We ran PBE0-D3(BJ)//ωB97X-D3(BJ) on gaseous FeO2 (name: iron dioxide) (remark: not checked against measurements; a ground state's spin is unsure; lacks the spin-orbit correction) and found that its adiabatic ionization energy (the cation is rearranged) is 9.43 eV.
We ran ωB97M-V//ωB97X-D3(BJ) on gaseous Te(NCO) (name: (isocyanato)tellurium) (remark: not checked against measurements) and found that its adiabatic ionization energy is 8.74 eV.